First-principles data

With r²SCAN, we obtain for Fe<sub>6</sub>RhSi (312) (P4/mmm) an E<sub>vac</sub> − E<sub>F</sub> of 4.2 eV. Calculations on CdSb<sub>4</sub>Sm<sub>2</sub> (112) (P-4m2) with r²SCAN yield an E<sub>vac</sub> − E<sub>F</sub> of 4.5 eV. With r²SCAN, we obtain for MnMoNb<sub>4</sub> (113) (P4/mmm) (spin polarisation off) an E<sub>vac</sub> − E<sub>F</sub> of 3.8 eV. With r²SCAN, we obtain for Co<sub>2</sub>Fe (103) (P4/mmm) an E<sub>vac</sub> − E<sub>F</sub> of 4.8 eV. Calculations on anti-ThCr2Si2-type BiEr<sub>2</sub>O<sub>2</sub> (105) (I4/mmm) with r²SCAN yield an E<sub>vac</sub> − E<sub>F</sub> of 3.8 eV. With r²SCAN, we obtain for the (010) surface of TmMg3Au2 (Pmc21) an E<sub>vac</sub> − E<sub>F</sub> of 3.6 eV. Calculations on CoSi<sub>3</sub>Tb (100) (I4mm) (spin polarisation off) with r²SCAN yield an E<sub>vac</sub> − E<sub>F</sub> of 4.2 eV. Calculations on AlPtSc (0001) (P6<sub>3</sub>/mmc) with r²SCAN yield an E<sub>vac</sub> − E<sub>F</sub> of 2.8 eV. Calculations on C<sub>2</sub>GaMo<sub>5</sub> (011) (Immm) with r²SCAN yield an E<sub>vac</sub> − E<sub>F</sub> of 4.1 eV. With r²SCAN, we obtain for the (211) surface of Ba3BiO (Pm-3m) an E<sub>vac</sub> − E<sub>F</sub> of 2.3 eV. With r2SCAN+rVV10, we obtain for the (001) surface of Ho3Ga4 (Immm) an E<sub>vac</sub> − E<sub>F</sub> of 2.8 eV. Calculations on CdCu<sub>2</sub>Sm<sub>2</sub> (211) (P4/mbm) with r²SCAN yield an E<sub>vac</sub> − E<sub>F</sub> of 3.3 eV. With r²SCAN, we obtain for CaIn<sub>4</sub>Ir (111) (Pmma) an E<sub>vac</sub> − E<sub>F</sub> of 3.8 eV. Calculations on Heusler MnRh<sub>2</sub>Sn (111) with r²SCAN yield an E<sub>vac</sub> − E<sub>F</sub> of 4.0 eV. With r2SCAN+rVV10, we obtain for the (112) surface of YWN2 (Pnma) an E<sub>vac</sub> − E<sub>F</sub> of 4.0 eV. Calculations on Bi<sub>2</sub>RhSr (101) (Immm) with r2SCAN+rVV10 yield an E<sub>vac</sub> − E<sub>F</sub> of 3.1 eV. With r²SCAN, we obtain for InNi<sub>2</sub>Ti (311) (Fm-3m) (spin polarisation off) an E<sub>vac</sub> − E<sub>F</sub> of 4.1 eV. With r²SCAN, we obtain for the (111) surface of Fe2Ni (Cmcm) an E<sub>vac</sub> − E<sub>F</sub> of 4.3 eV. Calculations on Se<sub>2</sub>Te<sub>2</sub>Y<sub>3</sub> (31-1) (C2/m) with r2SCAN+rVV10 yield an E<sub>vac</sub> − E<sub>F</sub> of 3.5 eV. Calculations on Al<sub>4</sub>NiSr (001) (Pmma) (spin polarisation off) with r²SCAN yield an E<sub>vac</sub> − E<sub>F</sub> of 2.7 eV. With r²SCAN, we obtain for a (110)-oriented surface of Ho₃TlN (holmium thallium nitride) (Pm3̄m, cubic) an E<sub>vac</sub> − E<sub>F</sub> of 2.8 eV. Calculations on Sr<sub>2</sub>Zn<sub>7</sub> (100) (Cmcm) with r²SCAN yield an E<sub>vac</sub> − E<sub>F</sub> of 2.5 eV. Calculations on BiTe<sub>7</sub>Y<sub>4</sub> (001) (P-4m2) with r2SCAN+rVV10 yield an E<sub>vac</sub> − E<sub>F</sub> of 5.8 eV. Calculations on Al<sub>2</sub>Ni (110) (Fm-3m) (spin polarisation off) with r²SCAN yield an E<sub>vac</sub> − E<sub>F</sub> of 4.6 eV. Calculations on Bi<sub>2</sub>SrZn (114) (I4/mmm) with PBEsol yield an E<sub>vac</sub> − E<sub>F</sub> of 3.7 eV. With r²SCAN, we obtain for the (111) surface of ScGe2 (Cmcm) an E<sub>vac</sub> − E<sub>F</sub> of 4.1 eV. Calculations on La<sub>6</sub>PdRh<sub>3</sub> (20-1) (P2<sub>1</sub>/m) with r²SCAN yield an E<sub>vac</sub> − E<sub>F</sub> of 2.9 eV. With PBEsol, we obtain for C<sub>3</sub>Cr<sub>2</sub>Nb<sub>2</sub> (201) (C2/m) (spin polarisation off) an E<sub>vac</sub> − E<sub>F</sub> of 4.0 eV. With r²SCAN, we obtain for the (010) surface of LaRuGe2 (P21/m) an E<sub>vac</sub> − E<sub>F</sub> of 3.8 eV. Calculations on Pt<sub>4</sub>Si (113) (P4/nmm) with r²SCAN yield an E<sub>vac</sub> − E<sub>F</sub> of 5.5 eV. With r²SCAN, we obtain for COTi<sub>2</sub> (101) (I4<sub>1</sub>/amd) an E<sub>vac</sub> − E<sub>F</sub> of 2.1 eV. With r2SCAN+rVV10, we obtain for BiIn<sub>4</sub>P<sub>3</sub> (010) (Amm2) an E<sub>vac</sub> − E<sub>F</sub> of 4.1 eV.